Boltzmann equation in r2SCAN+U, with Bi's mass set to 121.8 predicts that BiMg2MnO6 [P1] (temperature: 300, mass of: Bi, mass: 121.8) (remark: without scattering by spins) has a mean lattice thermal conductivity at 300 K by the Boltzmann equation in r2SCAN+U, with one element's mass changed of 8.71 W/(m K), a lattice thermal conductivity in its best direction at 300 K by the Boltzmann equation in r2SCAN+U, with one element's mass changed of 9.82 W/(m K), a lattice thermal conductivity in its worst direction at 300 K by the Boltzmann equation in r2SCAN+U, with one element's mass changed of 7.05 W/(m K), a ratio of the best direction's lattice thermal conductivity to the worst's at 300 K by the Boltzmann equation in r2SCAN+U, with one element's mass changed of 1.39, a mean lattice thermal conductivity with one isotope of each element at 300 K by the Boltzmann equation in r2SCAN+U, with one element's mass changed of 8.75 W/(m K) and a lattice thermal conductivity along a at 300 K by the Boltzmann equation in r2SCAN+U, with one element's mass changed of 9.02 W/(m K).